Calculated properties

Calculations on the (10-10) surface of Y6AlTe2 (space group P-62m) (14.2 Å film) with HISS (remark: doubtful: it includes the strain energy of another functional's geometry) yield a γ<sub>surf</sub> of 0.6 J m-2.
Calculations on a (110)-oriented surface of Ir1 Nb1 Ta1 Ti1 (space group F-43m) (d<sub>slab</sub> = 13.4 Å) with MS-B86bl (remark: doubtful: it includes the strain energy of another functional's geometry) yield a γ<sub>surf</sub> of 2.5 J m-2.
With r2SCAN+SOC, we obtain for a (001)-oriented surface of Au2 Nb2 V1 (space group I4/mmm) (d<sub>slab</sub> = 15.2 Å) a γ<sub>surf</sub> of 1.6 J m-2.
Calculations on a (010)-oriented surface of Cr1 Hf1 Si1 (space group Pnma) (d<sub>slab</sub> = 5.1 Å) with MACE-MPA-0 (machine-learned potential) yield a γ<sub>surf</sub> of 2.2 J m-2.
Calculations on a (11-20)-oriented surface of Cd1 S2 Te1 Zn2 (space group P3m1) (d<sub>slab</sub> = 8.1 Å) with SevenNet-l3i5 (machine-learned potential) yield a γ<sub>surf</sub> of 0.2 J m-2.
Calculations on the (001) surface of CaPbO3 (space group Pnma) (5.7 Å film) with HSE06 yield a γ<sub>surf</sub> of 0.9 J m-2.
Calculations on a (110)-oriented surface of As6 Co1 Pd1 (space group C2/m) (d<sub>slab</sub> = 8.9 Å) with MACE-MPA-0 (machine-learned potential) yield a γ<sub>surf</sub> of 0.8 J m-2.
With AM05, we obtain for a (010)-oriented surface of Bi1 S2 Sc1 (space group C2/c) (d<sub>slab</sub> = 9.1 Å) (remark: doubtful: it includes the strain energy of another functional's geometry) a γ<sub>surf</sub> of 0.6 J m-2.
With PET-OMat-S+D3(BJ) (machine-learned potential), we obtain for a (110)-oriented surface of Al1 O3 V1 (space group P2<sub>1</sub>/m) (d<sub>slab</sub> = 10.4 Å) (remark: not the ground state) a γ<sub>surf</sub> of 1.5 J m-2.
With SevenNet-0 (machine-learned potential), we obtain for a (110)-oriented surface of In1 Pd2 Rh1 Sn2 Y3 (space group Amm2) (d<sub>slab</sub> = 3.6 Å) a γ<sub>surf</sub> of 1.1 J m-2.
With PBEsol, we obtain for the (100) surface of NbW8 (space group I4/mmm) (4.8 Å film) a γ<sub>surf</sub> of 4.5 J m-2.
With HSE06, we obtain for the (100) surface of CoNiCu (space group P4/nmm) (4.9 Å film) (remark: doubtful: it includes the strain energy of another functional's geometry) a γ<sub>surf</sub> of 1.7 J m-2.